When SnMoSe4 (space group P-6m2) (+1.5% biaxial strain in the (0001) plane) is calculated with LDA, the volume is 21.8 Å³ per atom.